Within r2SCAN, the (100) surface of TiSi (titanium monosilicide) [Cmmm, orthorhombic] (t_film = 7.3 Å) is found to have a computed energy band gap of 0.0 eV. As measured, bulk TiSi (Pnma) has a band gap of 0 eV (metallic, no gap).